First-principles data

- W2NbS5Te [No. 8], substitutional As impurity at the S site (As_S) (site 2 of 5), 20% As-doped: HSE06+D3(BJ) electronic DOS in a window of about ±0.4 eV centered on the Fermi energy 0.325 states/eV per atom
- zinc selenide (ZnSe) [No. 59], (001) surface plane, d_slab = 8.0 Å: DFT-PBEsol calculated band gap E_g 0.00 eV; vs measured: bulk ZnSe (phase not stated): band gap 2.7 eV (300 K, direct; zincblende and wurtzite not distinguished)
- AuIn2 [Fm-3m]: BEEF-vdW electronic DOS in a window of about ±0.4 eV centered on the Fermi energy 0.370 states/eV per atom
- AgKRbAs [No. 11]: hybrid DFT (HSE06) (remark: doubtful) direction-averaged hole mass m_h (harmonic mean) 2.631 m_e
- Ti5Si [No. 155]: hybrid DFT (HSE06) calculated band gap E_g 0.00 eV
- Pb3Sr5F [No. 69]: r2SCAN+SOC electronic DOS in a window of about ±0.4 eV centered on the Fermi energy 0.482 states/eV per atom
- W8TaZr3 [No. 156]: PET-OMat-S (machine-learned potential) incompressibility 209 GPa
- manganese(II) fluorosulfate (MnS2O6F2) [No. 147], 2D sheet, 2-layer-thick film: HISS magnetic moment 0.45 μB/atom